According to r²SCAN+U, NaLaNiRuO6 (C2/c, monoclinic) (element: Na) has a theoretical energy gap Eg of the framework with all Na atoms removed of 0.00 eV.